Simulation summary

* MnNi2 [I41/amd]: r2SCAN meta-GGA interband part of Im ε(ω) at a photon energy of 0.5 eV 28, interband part of Im ε(ω) at a photon energy of 0.75 eV 27, interband part of Im ε(ω) at a photon energy of 1 eV 29, interband part of Im ε(ω) at a photon energy of 1.25 eV 28, interband part of Im ε(ω) at a photon energy of 1.5 eV 26, interband part of Im ε(ω) at a photon energy of 2 eV 22
* La2Ir5P3 [Ibam]: r2SCAN meta-GGA interband part of Im ε(ω) at a photon energy of 0.5 eV 68, interband part of Im ε(ω) at a photon energy of 0.75 eV 43, interband part of Im ε(ω) at a photon energy of 1 eV 30, interband part of Im ε(ω) at a photon energy of 1.25 eV 26, interband part of Im ε(ω) at a photon energy of 1.5 eV 23, interband part of Im ε(ω) at a photon energy of 2 eV 18